crystal	symmetry	case	method	result	measured
RhNi3Cu4	I4/mmm	at 20 GPa	WC	calculated band gap 0.00 eV	-
La4In2O	I4/mmm	-	mBEEF	energy of formation -1.24 eV/atom	-
orthorhombic InTi2Hf2	Pmmm, orthorhombic	ε_biax = +2% in the (001) plane	DFT-PBEsol	calculated band gap 0.00 eV	-
tetragonal ordered Ba0.8Sr0.2O	I4/m, tetragonal	-	DFT-PBEsol	volume 19.9 Å³/atom	-
hexagonal NbS2	P63/mmc, hexagonal	[11-20] axis strained uniaxially by -3%	OFR2	density of states within about 0.4 eV of the Fermi level 0.575 states/eV per atom	-
orthorhombic Rh5Hf	Cmmm, orthorhombic	-	LAK	density of states within about 0.2 eV of the Fermi level 1.009 states/eV per atom	-
cubic CuF2	Pa-3, cubic	-	BEEF-vdW	energy of formation -1.55 eV/atom	CuF2 (P21/c): formation enthalpy = -542.7 kJ/mol (298 K)
trigonal ordered Na0.5Li0.5VS2	P-3m1, trigonal	using the NaLiTa2S4 cell parameters	r²SCAN+D3(BJ)	calculated smallest direct gap 0.695 eV	-
tetragonal OsRb3S4	I4/mmm, tetragonal	-	DFT (r2SCAN)	net moment 0.14 μB/atom	-
monoclinic C2I4O2Pt2	C2/c, monoclinic	-	HSE06+D3	calculated smallest direct gap 2.754 eV	-
Fe3CuPtNi7	Pmmm	-	AM05	net moment 1.12 μB/atom	-
tetragonal Cu2Nb	I4/mmm, tetragonal	-	MS2	energy of formation 0.07 eV/atom	-